Simulation summary

With DFT (r2SCAN), we obtain for monoclinic Hg2SnTeSSe (P21) a lowest optical phonon frequency at Γ (imaginary shown as negative) of 23.75 cm^-1, a relative permittivity εr (electronic contribution, averaged over directions) of 7.785 and a directionally averaged long-wavelength refractive index of 2.790. Calculations on orthorhombic CdP2 (biaxial ε∥ = +1.2%, (001) plane) with hybrid DFT (HSE06) yield a lowest optical phonon frequency at Γ (imaginary shown as negative) of 59.67 cm^-1. Calculations on trigonal SnHfS2Te2 (P3m1) (+3% [11-20] uniaxial strain, lateral dimensions fixed) with rVV10 yield a lowest optical phonon frequency at Γ (imaginary shown as negative) of 13.95 cm^-1. Calculations on tetragonal Zn2Al2Ba (I4/mmm) with hybrid DFT (HSE06) yield a lowest optical phonon frequency at Γ (imaginary shown as negative) of 97.34 cm^-1. Calculations on monoclinic GaKSe2 (C2/c) (+2.4% (001) biaxial strain, out-of-plane dimension fixed) with DFT (r2SCAN) yield a lowest optical phonon frequency at Γ (imaginary shown as negative) of 25.75 cm^-1, a relative permittivity εr (electronic contribution, averaged over directions) of 4.049 and a directionally averaged long-wavelength refractive index of 2.012. Calculations on ZnSe (R3m) (-2% biaxial strain in the (0001) plane) with Stillinger-Weber (force field) yield a lowest optical phonon frequency at Γ (imaginary shown as negative) of 53.95 cm^-1. With DFT (PBEsol), we obtain for monoclinic SnIrTe4 (C2/m) (+3% uniaxial strain parallel to [001]) a lowest optical phonon frequency at Γ (imaginary shown as negative) of 56.55 cm^-1. With hybrid DFT (HSE06), we obtain for triclinic AuIn2AlO6 (P-1) a lowest optical phonon frequency at Γ (imaginary shown as negative) of 88.39 cm^-1.